First-principles data

r²SCAN+rVV10 gives Al8O7Cl8 (Cmm2) a calculated band gap of 4.2 eV.
r²SCAN+rVV10 predicts that the (10-3) surface of LiSr3AlSb2Se2 (P21/c) has a surface energy γ of 0.5 J m-2.
DFT (r2SCAN) gives Hg2Y (P6/mmm) (face: (0 0 1)) an area fraction of {001} facets in the Wulff shape of 0.0 %.
DFT (r2SCAN) gives AlInMgO4 (P4122) a mean atomic volume of 11 Å^3/atom.